DFT results

| Crystal | Symmetry | Functional | Enthalpy of formation [eV atom⁻¹] |
|---|---|---|---|
| RuNb2TiN4 | Pmm2, orthorhombic | mBEEF | -0.86 |
| ScInK2S4 | P-3m1, trigonal | vdW-DF-cx | -1.65 |
| MoVN2 | P312, trigonal | GGA-PBEsol | -0.93 |
| Al2Hf | P6/mmm, hexagonal | GGA-PBEsol | -0.35 |